Calculated properties

| formula | system | method | remark | result |
|---|---|---|---|---|
| dehydrated surface of amorphous SiO2 bearing strained, exposed Si centers and 1.4 free OH groups per square nanometer | aniline adsorbed, 1.45 nm² cell, gas at 10 Pa | transition-state theory on HSE06-D3(BJ)//r2SCAN+rVV10 | not checked against measurements; one patch of a glass that a learned potential made; the slab has a lower form | log₁₀ of the equilibrium fractional surface coverage of the undissociated molecule at 250 °C, reactions excluded 0.0 |
| amorphous InGaZnO4 of low density (4.75 g/cm³) | O atom (bonded to 2 Ga and 2 Zn; 2.82 Å from the defect) at an O vacancy holding one H (charge -1; as H on metal; the missing O was bonded to 1 In, 1 Ga and 1 Zn; nearest metals In at 2.0 Å, Zn at 2.0 Å, Ga at 2.0 Å, Ga at 3.0 Å and Zn at 3.7 Å) | LAK on r2SCAN geometries | such values missed their lab check; a learned potential made the glass; it may ionize in a larger cell; metals trap two of the electrons, and in HSE06 such forms are almost never as stable as charge +1 | oxygen-17 quadrupolar coupling C_Q -2.74 MHz |